MgSiCo₂ in Fm3̄m, cubic | DFT-PBEsol | formation energy: -0.36 eV per atom
CdAu₆Mn in C2/m, monoclinic | DFT-r2SCAN (remark: doubtful: it includes the strain energy of another functional's geometry) | formation energy: -0.18 eV per atom